Compound	Space group	Functional	Result
Br1 Cr2 O4 P1	P21/c	r2SCAN+U	electron effective mass for density of states calculations 13 m0; Nc at 300 K 1.1e+21 per cm³; splitting between the lowest CB and the next like-spin CB 0.00 eV; density-of-states mass md* for holes 16 m0; hole effective density of states (Nv) at 300 K 1.6e+21 per cm³; energy offset ΔE to the next same-spin valence band 0.00 eV
C13H14N3O4P	C2	r2SCAN+rVV10	electron effective mass for density of states calculations 11 m0; Nc at 300 K 9e+20 per cm³; ΔE to next CB 0.14 eV; mh* 26 m0; density-of-states mass md* for holes 15 m0; hole effective density of states (Nv) at 300 K 1.4e+21 per cm³